Calculated properties

HSEsol run on HfSTe (P63mc) (remark: doubtful) finished: calculated smallest direct gap = 1.080 eV
HISS run on full-Heusler MnCo2Al (remark: doubtful) finished: volume = 13.8 Å^3/atom
PBEsol run on CuScS2 (I-42d), +3.38% shear strain between [001] and [110] finished: strain-induced change in total energy = 1.111 meV/atom, shear stress σs = 0.523 GPa
r²SCAN run on BaAg2Ga3 (P6/mmm), at the lattice parameters of BaAg2Sn3 finished: ρ0λ along c = 11.41 10⁻¹⁶ Ω m²
HSE06 run on Au2HgGeS2Te2 (C2) finished: me* = 0.31 m_0
PET-OMat-S (machine-learned potential) run on NaAlS2 (P-3m1) finished: frequency of the lowest Γ-point optical mode (negative values denote imaginary frequencies) = 126.4 cm⁻¹
PBEsol run on LiTaPtHg (F-43m) finished: bulk elastic modulus = 172 GPa
HSE06 run on LaTaO4 (Cmc21), -1% uniaxial deformation along [010] finished: calculated bandgap = 4.94 eV
r²SCAN run on SrBa2Br5Cl (Cm) finished: static relative permittivity = 7.9
HSE06 run on YRh2NiB (P4/mmm), -1% uniaxial deformation along [100] finished: density of electronic states g(E) within roughly 0.2 eV on either side of the Fermi level = 0.053 states/eV per atom, strain-induced change in total energy = 1.238 meV/atom, uniaxial stress (tension positive) = -2.956 GPa
mBEEF run on BaSc2Ag3 (P4/mmm) finished: formation energy from the elements = -0.31 eV per atom
Stillinger-Weber (force field) run on Zn3CdS4 (Amm2) finished: frequency of the lowest Γ-point optical mode (negative values denote imaginary frequencies) = 36.54 cm⁻¹